First-principles data

ωB97M-V without VV10//ωB97X-D3(BJ) run on gaseous InMe(OSiH3), name: methyl(siloxo)indium (remark: not checked against measurements) finished: mean electronic polarisability at zero frequency = 13.4 Å^3
DD-PBE0 on r²SCAN geometries run on low-density amorphous SiO₂ with a single Li interstitial, Fermi level at mid-gap (remark: not checked against measurements; the glass is a bond-switching model) finished: most stable charge state = 1 e
r²SCAN+rVV10 run on O-precovered Ru(0001) (0.25 ML, hcp sites, 2×2), O atom (bonded to C, and to 2 Ru of the surface; accepting an H bond from O) of intact adsorbed hexafluoroacetylacetone (enol), coverage 0.99 per nm² finished: internuclear distance of the oxygen-carbon bond = 1.40 angstrom, length of the shortest bond from oxygen to surface ruthenium = 2.15 angstrom, largest O(adsorbate)–Ru(surface) bond distance = 2.25 angstrom, H···acceptor distance of the hydrogen bond accepted from O = 1.91 angstrom, height above the topmost non-hydrogen atom of the adsorbate-free surface = 0.7 angstrom
hybrid DFT (HSE06) run on N on O's site in amorphous InGaZnO4 (cooled at 270 K/ps), at an O site originally bonded to Ga at 1.83 Å, Zn at 2.02 Å, In at 2.14 Å, In at 2.21 Å (remark: a learned potential made the glass; not checked against measurements, and a related check on crystals missed; a single hole may be bound too weakly; one site in one model) finished: effective U of the defect = -0.03 eV
transition-state theory on optB88-vdW//r²SCAN+rVV10 run on methylated amorphous SiO₂ as a model for SiOCH, with 2.8 Si–CH₃ nm⁻² and 1.4 OH nm⁻², reaction O-H* + Ru(tmm)(CO)3 → O-Ru(CO)3(tmm·H)* (Ru(tmm)(CO)3 = tricarbonyl(trimethylenemethane)ruthenium) at a full inhibitor layer of bis(dimethylamino)dimethylsilane (bound by SiMe2(NMe2)2 + H* → SiC4H12N* + C2H7N; 0.7 per nm²), 1.45 nm² cell, gas at 10 Pa (remark: not checked against measurements; one patch of a glass that a learned potential made; the product can fall back, so it assumes a further step that takes 1 s; the slab may have a lower form; with estimated vibrations) finished: lg(r_net / s⁻¹) per site, competing pathways excluded, T = 150 °C = -16.0, lg(r_net / s⁻¹) per site, competing pathways excluded, T = 250 °C = -15.6, lg(r_net / s⁻¹) per site, competing pathways excluded, T = 350 °C = -15.4
hybrid DFT (HSE06) run on 4H-SiC (#186), N–vacancy defect pair (N_C–V_Si), 4H polytype, charge -1, spin 1, on the hexagonal site of C and the quasi-cubic site of Si, about Cs symmetry, nucleus: Si with 4 C at 1.82 to 1.90 Å, 1.82 Å from the atom with the most spin, mean of 2 alike, the lower in isotropic coupling's size of 2 such (remark: the isotropic part lacks core polarization) finished: isotropic HFCC of ²⁹Si = 13.8 MHz, axial component b of the ²⁹Si hyperfine tensor (A∥ = a + 2b) = 0.13 MHz
rev-vdW-DF2 run on decomposition of adsorbed SiHN(C(CH₃)(NCH₃))(CH₃) to adsorbed SiN(C(CH₃)(NCH₃))(CH₃) and adsorbed H over Ni(111) (remark: not checked against measurements) finished: reaction energy with each species adsorbed separately = -0.32 eV
ωB97M-V//ωB97X-D3(BJ) run on gaseous MoO(Me-amd)2, name: bis(N,N'-dimethylacetamidinato)oxomolybdenum (remark: not checked against measurements; the ion is at best metastable) finished: anion vertical electron detachment energy (VEDE) = 0.34 eV
DD-PBE0 on HSE06 geometries run on diamond cubic Si (Fd-3m), Al on Si's site next to Au on Si's site, charge -1, spin 1/2, about Cs symmetry, nucleus: Si with 4 Si at 2.32 to 2.36 Å, 4.7 Å from the atom with the most spin, mean of 2 alike finished: atomic spin population (Voronoi partitioning) = 0.017 electrons
one-shot HSE06 on r²SCAN+rVV10 orbitals and geometries run on freestanding (111)-oriented Hf₀.₅Zr₀.₅O₂ thin film 5 cation layers thick, cut from the ferroelectric orthorhombic Pca2_1 phase, polar axis c, Hf and Zr in alternate planes, at -1.5% biaxial strain, with 1 × (OH⁻ added on the positive face and H⁺ added on the negative face) per 44 Å² cell (remark: not checked against measurements; sensitive to the arrangement of H; the k-mesh can miss a band edge) finished: bulk-based EA of the positively polarized surface = 1.88 eV, electron affinity (EA) based on the bulk conduction band edge, on the face with negative polarisation charge = 1.47 eV
rev-vdW-DF2 run on the reaction MoCp2Cl2* + H* → MoCp2Cl* + HCl* on Mo(110) (remark: this method missed its lab check; the barrier may be far too high, as the path may not begin at the reactant's lowest pose; probably too high; only an estimate, as no saddle converged) finished: E_TS − E_IS, with the reactants adsorbed separately as the initial state = 3.28 eV
optB88-vdW//rev-vdW-DF2 run on cleavage of chlorine from surface-bound SiCl₂F, with SiClF and Cl both staying adsorbed, on CoSi₂(111) terminated by silicon (remark: the same calculation in rev-vdW-DF2 missed its lab check) finished: activation energy from the adsorbed reactant = 0.38 eV
PBE0-D3(BJ)//ωB97X-D3(BJ) run on the gas-phase dissociative ionization e⁻ + SiMe(OEt)2 → SiMe(OEt) + OEt⁺ (rearranged) + 2 e⁻ (remark: not checked against measurements) finished: thermodynamic threshold energy at 0 K = 9.69 eV
optB88-vdW//r²SCAN+rVV10 run on NH₂/NH-terminated amorphous Si₃N₄ (4.3 NH₂/nm², 4.3 NH/nm²), reaction [C2H3O2]* + Mo(PhEt)2 → [C2H3O2]Mo(PhEt)* + PhEt (Mo(PhEt)2 = bis(ethylbenzene)molybdenum) at a full inhibitor layer of acetic acid (bound by AcOH + NH2* → C2H3O2* + NH3; 4.3 per nm²), less one molecule per cell,, 1.16 nm² cell (remark: not checked against measurements; its edge-sharing tetrahedra may be unusually reactive; one patch of a glass that a learned potential made; the slab has a lower form) finished: energy of the separated products relative to the separated reactants = 0.21 eV
ωB97M-V//r²SCAN+rVV10 run on SiCl₄ adsorbed on the hydroxylated (1̄11) surface of monoclinic ZrO₂ carrying 2.3 terminal OH, 2.3 bridging OH and 2.3 H₂O per nm², coverage 0.75 per nm², intact (remark: not checked against measurements; at best metastable, as a reacted form is lower in r2SCAN+rVV10; a bond of the surface opens) finished: E_ad (negative values indicate attraction to the surface) = -1.68 eV
r²SCAN+rVV10 run on amorphous SrTiO3, reaction Ti-O + H2O → Ti-OH + H-O of one molecule with one Ti-O bond, at one 1.76 Å bond picked for a low transition state, with the attacked Ti bonded to 5 O, and the leaving O to 1 Ti and 2 Sr at angles of 96° and 141° to the bond (remark: barely checked against measurements; a learned potential made the glass; other bonds change too; probably about 0.2 eV too low, to judge by coupled cluster on molecules; the search is unsure in glasses with a metal; includes the molecule's move from another atom, where it may react more easily; the attacked bond doesn't fully break) finished: energy barrier relative to the most stable pre-reaction complex at the bond = 0.14 eV
r²SCAN with HSE06 band edges run on wurtzite BeO, Si interstitial defect (remark: a lower state may be missing; an unsure finite-size correction; such peaks were too low in GaN) finished: peak photon energy emitted if electron capture by the +4 charge state is radiative = 1.61 eV
transition-state theory on optB88-vdW//r²SCAN+rVV10 run on bare Cu(111), dichlorobis(cyclopentadienyl)hafnium adsorbed on a full inhibitor layer of butanethiol (bound by BuSH → C4H9S* + ½ H2; 6.1 per nm²), 1.48 nm² cell, gas at 10 Pa (remark: not checked against measurements; with estimated vibrations) finished: log10 of the equilibrium fractional coverage of the molecular (non-dissociated) precursor state at 250 °C, ignoring its reactions = -8.4
ωB97M-V/SMD//B3LYP-D4 with 12 explicit outer waters run on aqueous [MoCl5(H2O)], octahedral, doublet (remark: a species often fell apart among outer waters) finished: net IAO charge on the outer-sphere waters = 0.28 e
LAK on r²SCAN geometries run on amorphous In-Zn-O with In:Zn = 1:2, O atom (bonded to 3 In; to 3 In and 1 Zn without the defect; 2.77 Å from the defect) at an O vacancy holding one H (charge +1; as H on metal; the missing O was bonded to 1 In and 3 Zn; nearest metals Zn at 1.6 Å, Zn at 2.3 Å, In at 2.3 Å, Zn at 2.9 Å and Zn at 3.6 Å) (remark: such values missed their lab check; a learned potential made the glass; includes a lasting rearrangement of the glass) finished: ¹⁷O NMR quadrupolar coupling parameter C_Q = 1.62 MHz
DFT (r2SCAN) run on amorphous In-Ga-O with In:Ga = 3:1, H atom (of a hydroxyl; nearest O at 0.972 and 2.16 Å; its O has Ga at 1.90 Å (which has 3 O), In at 2.09 Å (6 O)) at interstitial H (charge -1; as a hydroxyl; nearest metals Ga at 2.5 Å, In at 2.6 Å, In at 2.9 Å, Ga at 3.0 Å and In at 3.1 Å) (remark: such values missed their lab check, which had only other elements; a learned potential made the glass; metals trap two of the electrons, and in HSE06 such forms are almost never as stable as charge +1) finished: ²H quadrupolar coupling constant (C_Q) = 0.277 MHz, asymmetry parameter of the nuclear quadrupole interaction = 0.06
DFT (r2SCAN) run on B substituting for Si at the (011) twin boundary in C54 TiSi2, substituting for Si 1.1 Å from the boundary plane, one solute atom per 1.13 nm², with a the shortest axis and c the longest (remark: not checked against measurements) finished: E_seg relative to a substitutional site in bulk TiSi₂ (negative if bound) = -0.58 eV
hybrid DFT (HSE06) run on hydrogen interstitial close to the amorphous Al₂O₃/amorphous SiO₂ interface, 3.6 Å into the amorphous SiO2 from interface 2, bonded to 1 O at charge +1, bonded to 1 Si at charge -1 (remark: one site in one model; a metastable level; a lower state of another sort isn't counted; this method missed its lab check; includes rebonding) finished: configuration-coordinate difference ΔQ between the +1 and 0 charge states = 4.2 amu^½ Å
CCSD(T)//PBE0-D3(BJ) run on gas-phase reaction CoCp(CO)2 → Co(CO)2 + Cp (remark: not checked against measurements; a large T1 diagnostic) finished: Δ_rH(298 K) = 395.7 kJ mol⁻¹